Calculated properties

crystal	space group	functional	result
columbite-type MgNb₂O₆	-	HSE	net spin moment 0.00 μ_B/atom
TaV₂ Laves phase	#227	r²SCAN	net spin moment 0.00 μ_B/atom
ScTi5N6	C2/m	r²SCAN+DMFT at 600 K with no U on the anions	DMFT optical spectral weight below 0.5 eV relative to band theory 93 %; visible light transmittance of a 10 nm film (DMFT) 76.2 %; solar absorptance α_s of the smooth metallic surface (DMFT) 31 %; α(633 nm) from DMFT 48.4 per μm; 633 nm optical reflectivity within DMFT 75 %; paramagnetic gap from the DMFT optics calculation 0.0 eV
Cd₄Te₃S	#115	r²SCAN+rVV10	formation enthalpy -0.56 eV/atom